First-principles data

bridged organosilica glass (SiCOH) with 25% CH$_2$ and 75% O bridges (simulated as Si$_{32}$C$_{16}$O$_{48}$H$_{32}$), reaction Si-C + H2S → Si-SH + H-C of one molecule with one Si-C bond, product formed by breaking one 1.87 Å Si-C bond singled out for a low TS, attacked Si center bearing 2 O and 2 C, outgoing C attached to 2 H and 2 Si with its other bonds 109°, 110° and 111° from the one that breaks | r²SCAN+rVV10 (remark: the glass is a bond-switching model) | Bader charge on the attacked Si atom 3.00 e | AIM charge on the departing carbon atom -0.71 e | Bader charge of the sulfur from the molecule -0.69 e | QTAIM charge of the transferred H atom 0.02 e